First-principles data

At the LAK with a full core hole on r²SCAN geometries level, an O atom (neighbours Ga at 1.85 Å (which has 4 O), In at 2.10 Å (6 O), In at 2.12 Å (5 O)) in amorphous phase of In-Ga-Zn-O with 2:3:1 cation stoichiometry (quenched structure 4, no defects, broadening of 1 eV, energy axis shifted so the ZnO peak matches experiment) (remark: not checked against measurements; a learned potential made the glass) shows an O K-edge XAS peak cross-section (1st of 4 peaks) of 0.72 Mb, a X-ray absorption cross-section σ at the 2nd of 4 O K-edge peaks of 0.68 Mb, a σ_abs at the 3rd of 4 O K-edge peaks of 0.90 Mb and a σ_abs at the 4th of 4 O K-edge maxima of 0.34 Mb.

At the r2SCAN level, an O atom (bonded to 4 Zn; 2.56 Å from the defect) at an O vacancy holding one H (charge +1; as H on metal; the missing O was bonded to 4 Zn; nearest metals Zn at 1.7 Å, Zn at 1.9 Å, Zn at 2.1 Å, Zn at 2.4 Å and Zn at 3.4 Å) in Ga-Zn-O in the amorphous phase (Ga:Zn at. ratio 1:2) (remark: such values missed their lab check; a learned potential made the glass) shows a ¹⁷O quadrupolar coupling constant C_Q of 2.07 MHz and an asymmetry parameter η of the electric field gradient tensor of 0.77.

According to LAK ΔSCF on r²SCAN geometries, an In atom (neighbours O at 2.11, 2.12, 2.18, 2.19 and 2.45 Å; H at 1.85 Å; nearest metal Zn at 3.18 Å; 1.85 Å from the defect) at an O vacancy holding one H (charge -1; as H on metal; the missing O was bonded to 3 In and 1 Zn; nearest metals In at 2.0 Å, Zn at 2.2 Å, In at 2.3 Å, In at 2.3 Å and Ga at 3.0 Å) in amorphous phase of In-Ga-Zn-O with 3:1:1 cation stoichiometry (remark: not checked against measurements; a learned potential made the glass; it may ionize in a larger cell; metals trap two of the electrons, and in HSE06 such forms are almost never as stable as charge +1; includes a lasting rearrangement of the glass; without the cell's charged background, about 0.2 eV higher per unit of positive charge) has an indium 3d core-level binding energy minus its mean value in the film without defects of -0.26 eV.

At the PBEsol (partly with r²SCAN force constants) + T-matrix level, the point defect Ca_C in diamond (C) (uncharged) (remark: not checked against measurements; rough, as its electronic state depends on the k-points; the force constants are rough; sensitive to a small gap between the defect's levels) shows a frequency of the lowest phonon-scattering resonance, sharp or broad, determined from scattering phase shifts of 4.8 THz.